Computed values

When indium phosphide (InP) is calculated with PBE+D3 (remark: doubtful), the static permittivity is 15.3. Measurements on it find a static permittivity of 12.4 (zincblende, 298 K).